formula & symmetry & system & method & remark & result \\
\hline
gas-phase ZnCl(OH) fragmenting into Zn(OH) and atomic chlorine & - & - & B2GP-PLYP-D3(BJ)//ωB97X-D3(BJ) & not checked against measurements & BDE(0 K) 4.41 eV \\
amorphous SiOC (9 at.% C, no H, modeled as Si$_{42}$C$_{10}$O$_{64}$) & - & reaction Si-O + NH3 → Si-NH2 + H-O of one molecule with one Si-O bond, one 1.68 Å bond screened for low saddle-point and product energies, nearest neighbours 3 O plus 1 C for the attacked Si and 2 Si for the leaving O, whose bond angle is 125° & rev-vdW-DF2 on r²SCAN+rVV10 geometries & the same calculation in r2SCAN+rVV10 missed its lab check on reaction energies; the glass is a bond-switching model & energy of the product minus that of the free molecule plus the empty glass -0.77 eV \\
cyclo[CH$_{2}$CH$_{2}$CH$_{2}$CH$_{2}$CH$_{2}$CH$_{2}$CHCH] on the Al termination of θ-CuAl$_{2}$(001) & - & - & rev-vdW-DF2 & this method missed its lab check on binding energies & harmonic ΔG$_{ads}$ at 200 °C, 10 Pa 0.17 eV; harmonic ΔG$_{ads}$ at 300 °C, 10 Pa 0.46 eV; harmonic ΔG$_{ads}$ at 400 °C, 10 Pa 0.74 eV \\
Al$_{2}$O$_{3}$ (amorphous, 7.2 surface F per nm²) & - & reaction F* + MoOCl4 → Cl* + MoOFCl3, 1.11 nm² supercell & optB88-vdW//r²SCAN+rVV10 & not checked against measurements; one patch of a glass that a learned potential made; the slab has a lower form & energy of the adsorbed products relative to the separated reactants -0.43 eV; reaction energy to the fully separated products, referenced to the separated reactants 0.13 eV; energy required to desorb the gaseous product 0.56 eV \\
gaseous AuMe(vtms) & - & vtms: vinyltrimethylsilane & PBE0-D3(BJ) & - & shortest Au-C distance, centre to ligand 2.039 Å; longest center-to-ligand Au-C distance 2.235 Å; IAO charge on the central Au 0.44 e; QTAIM atomic charge q(Au) at the central atom 0.13 e \\
gas-phase dissociative ionization e⁻ + GaH(NEtMe) → Ga(NEtMe) + H⁺ + 2 e⁻ & - & - & r²SCAN-D4//ωB97X-D3(BJ) & not checked against measurements & E$_{th}$ (thermochemical, 0 K) 15.05 eV \\
Mo(CO)₅* on a-TiO₂ (4.1 OH/nm², formed via Mo(CO)₆ → Mo(CO)₅* + CO) & - & reaction Mo(CO)5* + H2 → Mo(CO)4(H2)* + CO, 1.46 nm² cell, gas at 10 Pa & transition-state theory on r²SCAN+rVV10 & not checked against measurements; one patch of a glass that a learned potential made; the ligand could probably leave far faster unaided & log10 of the net rate per site in s⁻¹ at 150 °C, ignoring competing reactions -7.2; log10 of the net rate per site in s⁻¹ at 250 °C, ignoring competing reactions -4.6; log10 of the net rate per site in s⁻¹ at 350 °C, ignoring competing reactions -2.8; log10 of the net rate per site in s⁻¹ at 450 °C, ignoring competing reactions -1.5 \\
Al$_{0.67}$Sc$_{0.33}$N in the sodium chloride structure with Ti occupying 2.08% of the cation positions and C occupying 2.08% of the anion positions & - & fully relaxed Al$_{31}$Sc$_{16}$TiCN$_{47}$ supercell, one special quasi-random structure & HSE06 on r²SCAN+rVV10 geometries & this method missed its lab check & computed bandgap (counting any defect levels) 2.04 eV \\
aqueous complexation of [Sb(OH)$_{3}$] by C$_{2}$H$_{5}$NO$_{2}$ to produce [Sb(C$_{2}$H$_{4}$NO$_{2}$)(OH)$_{2}$(H$_{2}$O)] & - & ligand, in any protonation state: glycinate & ωB97M-V/SMD//B3LYP-D4 with no outer waters & not checked against measurements, and ωB97M-V/SMD's mean absolute error on binding constants is 8.1 log units & log K at 25 °C -2.9; ΔG° of reaction at 25 °C 16.7 kJ mol⁻¹ \\
the gas-phase ion-pair formation e⁻ + IrFCl → IrF⁺ + Cl⁻ + e⁻ & - & - & CCSD(T)//ωB97X-D3(BJ) & not checked against measurements & E$_{th}$ (thermochemical, 0 K) 9.97 eV \\
gas-phase reaction SiCl(CH3)3 → Si(CH2)(CH3)2 + HCl & - & - & transition-state theory on ωB97M-V//PBE0-D3(BJ) with Lindemann falloff & this method missed its lab check on main-group rates; the saddle lies below the separated products & base-10 logarithm of the reaction rate constant in s⁻¹ at 300 °C in N$_{2}$ at 100 Pa -14.5 \\
gas-phase dissociation AlMe2(nBu) → AlMe2 + nBu & - & - & CCSD(T)//ωB97X-D3(BJ) & not checked against measurements & BDE(0 K) 3.37 eV \\
Cu (copper) & Fm$\bar{3}$m, no. 225 & tungsten impurity atom on the (111) facet, (332) vicinal, no reconstruction, step B (close-packed, triangular microfacet), 11.7 Å terraces, W_ad on the terrace (fcc hollow), 1 W/7.6 Å of step & DFT-PBEsol & - & vertical distance above the unrelaxed terrace plane 1.79 Å; closest W-Cu contact 2.41 Å \\
aqueous cleavage of the Sn-O bond of Sn(OH)3-OIn(OH)2(H2O) (a cluster model of an oxide of In, Ga, Zn or Sn, such as IGZO or ITO) by OH⁻ & - & extra explicit H2O: 3, etchant: 1 mol/L, reaction type: hydrolysis & r²SCAN-D4/SMD//B3LYP-D4 & this method missed its lab check; the change with temperature is unreliable; the metal has fewer neighbors than in many solids, so may react far more easily than its film; the metal may hold too few waters; ωB97M-V's barriers on metals are below measured ones; forms with a further bridge, which can be much lower, were left out & log10(k$_{Eyring}$/s⁻¹) per bond at 80 °C with 1 mol/L etchant 6.8 \\
Al-doped rutile TiO$_{2}$ with 2 Al replacing Ti and 1 O vacancy per 16 formula units & - & min-energy config. found, (101) film, +1% biaxial strain, SG P1, ideal rutile axes, monodomain, 0 K, const. strain & DFT-PBEsol & the same calculation in r2SCAN+rVV10 missed its lab check; the rutile cell can't hold a distortion that may lower it; functionals disagree over twofold along one direction; for one orientation of the dopants; the cell is polar, so this may be a frozen ferroelectric's response; undoped rutile TiO2 comes out much too soft & avg. static dielectric constant κ 127; out-of-plane static dielectric constant 163; static dielectric constant along a 109; static relative permittivity along the b axis 114; ε$_{c}$(0) 158 \\
amorphous HfO$_{2}$ film surface with an areal OH density of 6.7/nm² & - & reaction O-[C3H9Si]* + HfCp2Me2 → O-Hf(C5H5)2Me* + [C3H9Si]Me (HfCp2Me2 = bis(cyclopentadienyl)dimethylhafnium) at a full inhibitor layer of (dimethylamino)trimethylsilane (bound by SiMe3(NMe2) + H* → SiC3H9* + C2H7N; 2.5 per nm²), 10 Pa gas pressure, 1.19 nm² cell & transition-state theory on HSE06-D3(BJ)//r²SCAN+rVV10 & not checked against measurements; from a constrained structure, not a true saddle; one patch of a glass that a learned potential made; with estimated vibrations & lg(k/s⁻¹) for the reaction starting from the adsorbed state, 250 °C -25.8 \\